First-principles data

formula, space group, theory, result
intermetallic YPt2Ga2, "I4/mmm, #139", r2SCAN, Fermi-level density of states 0.50 per eV per atom
Zr4Zn2S (zirconium zinc sulfide), "C2/m, #12", r2SCAN, unscreened Drude plasma energy 3.07 eV; smallest eigenvalue of the unscreened plasma frequency tensor 2.66 eV; lowest plasmon energy 16.37 eV; plasmonic quality factor −ε_1/ε_2 at 633 nm 0.02; solar absorptance at zero transmittance 46 %; fraction of daylight transmitted by a 10-nm-thick film 28 %